Computed values

Ta₂O₅, (010) film, about 13 Å thick, with Se for the outermost O | DFT (PBEsol) | work function φ: 4.4 eV
(100)-oriented ordered AgI₀.₅Br₀.₅ surface (No. 129), 8.6 Å film | DFT (PBE) | average nearest-neighbour interatomic distance: 2.697 Å | slab thickness between the outermost nuclei: 8.396 Å | smallest interatomic separation: 2.623 Å
ZrSeTe (No. 164) | DFT (PBEsol) | density of states within about 0.4 eV of the Fermi energy: 0.268 states/eV per atom
(110)-oriented L10 FeNi surface, 3.5 Å film | DFT-LDA (remark: doubtful: it includes the strain energy of another functional's geometry) | γ_surf: 3.0 J m-2
Zr₂CN (No. 166), Hf incorporated on the Zr sublattice (HfZr), 1 in 14 | DFT (PBEsol) | density of states within about 0.4 eV of the Fermi energy: 0.248 states/eV per atom
(10-10)-oriented wurtzite ZnTe surface, 3.7 Å film | HSE06@PBE | EA: 2.8 eV [experiment: ZnTe (zincblende, F-43m): electron affinity = 3.53 eV]
GaAl₂B₃N₃As₃ (No. 189) | PBE+D3(BJ) | theoretical band gap E_g: 0.5 eV
Cs2HF (R-3m), (11-20) surface, 6.5 Å film | SevenNet-0+D3(BJ) (machine-learned potential) | γ_surf: 0.3 J m-2
(11-20)-oriented Al₂GaSb₃ surface (No. 156), 8.8 Å film | PBE+D3 | ionization potential (IP): 4.7 eV
(001)-oriented Pd₂Pt surface (No. 139), 17.8 Å film | PET-OMat-S (machine-learned potential) | γ_surf: 1.6 J m-2
AlLuO₃ (No. 8), neutral Lu vacancy (VLu) (7-fold site), 30-atom cell | WC | net spin magnetization integrated over the cell: 3 Bohr magnetons | maximum site-projected spin moment: 0.353 Bohr magnetons
(11-20)-oriented GaIn₂P₂Sb surface (No. 156), 6.4 Å film | DFT (PBEsol) | theoretical smallest valence-to-conduction band gap at the same k-point: 0.486 eV
Al₁₀InYN₁₂ (No. 2) | DFT (PBE) | mass density: 4.686 g/cm³ | average nearest-neighbour interatomic distance: 2.008 Å | unit-cell edge length a: 5.952 Å | unit-cell parameter b: 6.698 Å | unit-cell edge length c: 6.709 Å | Y–neighbour distance averaged over the 6 closest atoms: 2.259 Å
(110)-oriented Au surface, 8.7 Å film | PBEsol+D3(BJ) | work function φ: 5.1 eV [experiment: work function = 5.2 eV (fcc, single crystal, (110) face)]
TiCrH (Amm2) | PET-OMat-S (machine-learned potential) | min. optical phonon freq. at Γ (imag. as negative): 223.8 1/cm
HfZrO4 (I41/a) | MACE-MPA-0 (machine-learned potential) | enthalpy of formation: -3.6 eV per atom
beta-AlGaO₃ | PET-OMAD-S+D3(BJ) (machine-learned potential) | volume per atom: 10 A^3/atom
Pt₂SnS₆ (No. 12), sheet, 1 layer | r2SCAN+D3(BJ) | ionization potential (IP): 6.4 eV
CaAlAs (P3m1) | DFT (PBEsol) | unit-cell edge length a: 3.962 Å | unit-cell edge length c: 5.294 Å
(100)-oriented Ni₂CeB₂C surface (No. 139), 3.6 Å film | DFT (PBEsol) | density of states within about 0.2 eV of the Fermi energy: 1.582 states/eV per atom
ZrHf₂CaBa₂O₉ (No. 38) | r2SCAN meta-GGA | theoretical band gap E_g: 4.0 eV
Cd6Zn4S6TeSe3 (P1) | DFT (PBEsol) | enthalpy of formation: -0.6 eV per atom
Co₃RuGeSi₃ (No. 146), Fe incorporated on the Ru sublattice (FeRu), 1 in 4 | r2SCAN meta-GGA | density of states within about 0.4 eV of the Fermi energy: 0.385 states/eV per atom | spin polarization around the Fermi energy: -26.49 % | net spin magnetization integrated over the cell: 8.699 Bohr magnetons | maximum site-projected spin moment: 1.157 Bohr magnetons
Y₄Sb₂S₃ (No. 187) | optB88-vdW (remark: doubtful: differences from other cells or methods may come from unequal k-meshes, smearings or other settings) | bulk elastic modulus: 64 GPa
HgTe, (110) film, about 12 Å thick | DFT (PBE) | ionization potential (IP): 4.7 eV
Si₂GeN₄ (No. 1), neutral N vacancy (VN) (site 9 of 16), 28-atom cell | DFT (PBE) (remark: doubtful) | net spin magnetization integrated over the cell: 0.492 Bohr magnetons | maximum site-projected spin moment: 0.114 Bohr magnetons
(110)-oriented β-Co surface, 8.6 Å film | DFT (PBE) (remark: doubtful: it includes the strain energy of another functional's geometry) | γ_surf: 2.5 J m-2 [experiment: Co (Fm-3m): mean surface energy = 1.95 J/m² (solid at melting point)]
ordered Mg₀.₅Zn₀.₅O (No. 156), La incorporated on the Mg sublattice (LaMg), 1 in 9 | WC | theoretical widest gap in the density of states around E_F: 1.552 eV | theoretical energy gap between occupied and unoccupied states: 0.000 eV [experiment: Mg0.5Zn0.5O (alloy): band gap = 4.5 eV (film, metastable solid solution)]
Al₄CuRu (No. 166), neutral Al vacancy (VAl) (10-fold site), 24-atom cell | rVV10 | density of states within about 0.4 eV of the Fermi energy: 0.450 states/eV per atom
AlIn₂ScO₆ (No. 146), neutral In-on-Al antisite defect (InAl), 40-atom cell, from the pure elements | MACE-MPA-0 (machine-learned potential) | formation energy E_f: 3.9 eV
ordered CdI₁.₅Cl₀.₅ (No. 166), sheet, 1 layer | PBE+D3(BJ) | ionization potential (IP): 6.3 eV
ZrNb3C2N2 (P3m1), (11-20) surface, 4.6 Å film | DFT (PBEsol) | average nearest-neighbour interatomic distance: 2.045 Å | slab thickness between the outermost nuclei: 3.124 Å | smallest interatomic separation: 1.963 Å